First-principles data

| formula | space group | case | functional | remark | highest-frequency Γ mode without LO–TO splitting [cm^-1] |
|---|---|---|---|---|---|
| YSc₂Ga₂N₅ | I4/mmm | - | PET-OMat-S (machine-learned potential) | without LO-TO splitting | 670 |
| TiTa₂C | Cmmm | - | SG4 | without LO-TO splitting | 807 |
| Ga₃AlNSb₃ | Pmm2 | - | PET-OMat-S (machine-learned potential) | without LO-TO splitting | 362 |
| Li₄LuSc₃Te₈ | C2/m | - | PET-OMat-S (machine-learned potential) | without LO-TO splitting | 306 |
| VAu | P2₁/m | - | PET-OMat-S (machine-learned potential) | without LO-TO splitting | 265 |
| BiAs₇S₁₂ | Pm | - | PET-OMat-S+D3(BJ) (machine-learned potential) | without LO-TO splitting | 377 |
| W2CoNiAl4 | P4mm | - | PBEsol | without LO-TO splitting | 373 |
| Y₂ScInN₄ | I-4m2 | - | PET-MAD-S 1.6 (machine-learned potential) | without LO-TO splitting | 465 |
| Ca₄AsS₂Cl | I4/mmm | - | PET-OMAD-S (machine-learned potential) | without LO-TO splitting | 234 |
| BaIr₂In₅ | Immm | - | MACE-MPA-0 (machine-learned potential) | without LO-TO splitting | 221 |
| FeGe2SeTe2 | C2/m | - | MACE-MPA-0 (machine-learned potential) | without LO-TO splitting | 178 |
| SrAu₂In₂ | P4/nmm | - | PBEsol | without LO-TO splitting | 166 |
| BaCdPF | P4/nmm | - | PBEsol | without LO-TO splitting | 291 |
| Cr2Cu4Al5In3 | C2 | - | PET-OMat-S (machine-learned potential) | without LO-TO splitting | 348 |
| C₂₈H₂₀N₂O₂S₂ | P2₁/c | at p = 2 GPa | r2SCAN+D3(BJ) | without LO-TO splitting | 3271 |
| Nb2Ag | I4/mmm | - | MACE-MPA-0 (machine-learned potential) | without LO-TO splitting | 158 |
| SrRu2Pb2 | I4/mmm | - | PBEsol | without LO-TO splitting | 204 |
| RuNiAg2Al6 | Amm2 | - | PET-OMat-S (machine-learned potential) | without LO-TO splitting | 334 |
| C₂₂H₁₈O₂ | P-1 | at p = 0.5 GPa | rVV10 | without LO-TO splitting | 3151 |
| Ba2GaVO6 | Fm-3m | - | PET-MAD-S 1.6 (machine-learned potential) | without LO-TO splitting | 715 |
| CsCa2BiO5 | Immm | - | PBEsol | without LO-TO splitting | 611 |
| WCo₃Al₂ | P4/mmm | - | MACE-MPA-0 (machine-learned potential) | without LO-TO splitting | 336 |
| C₁₆H₁₂N₈O₂ | P-1 | - | rVV10 | without LO-TO splitting | 3129 |
| PbSb₂O₆ | P-31m | - | PBEsol | without LO-TO splitting | 640 |